Within MACE-MPA-0 (machine-learned potential), InGa2SbAs2 (P3m1) is found to have an energy of formation of -0.22 eV/atom.